DFT results

According to DFT-HSE06, a complex of a Ba atom occupying a Hf lattice site and the Li interstitial (Ba_Hf–Liᵢ) in monoclinic hafnia (P2₁/c, monoclinic) (charge 0, spin 1/2, about C1 symmetry, nucleus: Ba with 8 O at 2.37 to 3.21 Å, part of the defect, 4.41 Å from the atom with the most spin) (remark: this charge is never the stable one) has a quadrupole coupling constant eQV_zz/h of ¹³⁷Ba of -109 MHz, a quadrupole asymmetry parameter of 0.86, a net unpaired spin inside the atomic Voronoi polyhedron of 0.013 electrons, an integrated s spin density inside the atomic PAW sphere of 0.001 electrons, a site-projected net spin of p character (PAW sphere) of 0.009 electrons and an atomic d spin population ρd (PAW sphere) of 0.004 electrons.